Simulation summary

| compound | system | theory | remark | minimum He ion energy needed to transfer the threshold recoil energy [eV] | minimum Ne ion energy needed to transfer the threshold recoil energy [eV] | minimum Ar ion energy needed to transfer the threshold recoil energy [eV] | minimum Kr ion energy needed to transfer the threshold recoil energy [eV] | minimum Xe ion energy needed to transfer the threshold recoil energy [eV] | lowest primary electron energy able to impart the threshold recoil [keV] |
|---|---|---|---|---|---|---|---|---|---|
| a-HfO2 dosed with 0.8 HF per nm², starting from the bare surface | recoil ejection of F from the surface, F recoil perpendicular to and away from the surface, site 0.21 Å below the outermost atom, 1 F–Hf surface bond, cell area 1.19 nm², 0 K | r2SCAN molecular dynamics | not checked against measurements; the fragment may still share charge with the slab where its flight was stopped; a learned potential made the glass; from the kinematics of one elastic head-on hit from behind, so not a sputtering threshold | 13.6 | 7.84 | 8.96 | 13.0 | 17.7 | 63.8 |